Computed values

NaGe$_{2}$ (P$\bar{3}$m1), on the lattice of SrGe2 | r2SCAN | density of states within about 0.2 eV of the Fermi energy 0.429 states/eV per atom | average band velocity magnitude at E$_{F}$ 5.075 10⁵ m/s
WSi$_{2}$ (Fm$\bar{3}$m) | r2SCAN | density of states within about 0.2 eV of the Fermi energy 0.737 states/eV per atom | relative energy E$_{rel}$ (reference: P6222 structure) 844.1 meV per atom